First-principles data

Formula	Case	Theory	Remark	Result
reaction Ni(dmap)2(g) + Si2H6(g) → NiSi2(s) + Hdmap(g) + CH3N(CH3)CH2C(CH3)O(g) + 3 H2(g)	Hdmap: 1-dimethylamino-2-propanol, dmap: 1-dimethylamino-2-propoxide	RPBE//rev-vdW-DF2	this method missed its lab check, putting depositions too far uphill	electronic reaction energy -1.65 eV; reaction free energy with each gas at 1 bar (200 °C) -3.90 eV; reaction free energy with each gas at 1 bar (300 °C) -4.33 eV; reaction free energy with each gas at 1 bar (400 °C) -4.76 eV
isolated Re adatom on clean β-Si₃N₄(0001)	unreacted on the surface	PBEsol	the same calculation in r2SCAN+rVV10 missed its lab check; the surface is metastable, as it has a lower form	binding energy against the free atom (positive if bound) 6.34 eV